Simulation summary

| Crystal | Space group | Method | Result |
|---|---|---|---|
| Ba12Ag6Ga | Im-3, No. 204 | r2SCAN | barium electric field gradient (Vzz) -4.18 ×10²¹ V/m²; asymmetry parameter of the electric field gradient at Ba 1; Ba quadrupolar coupling constant CQ (absolute value) 23.9 MHz; highest nuclear quadrupole resonance frequency of barium 13.8 MHz; silver electric field gradient (Vzz) 7.63 ×10²¹ V/m²; asymmetry parameter of the electric field gradient at Ag 0.31 |
| Zr2Co2Ga | C2/c | r2SCAN | average Bader charge of Zr 1.42 e; average Bader charge of Co -1.13 e; average Bader charge of Ga -0.58 e |